Simulation summary

CaHgCl4, sheet by HSEsol → IP 8.6 eV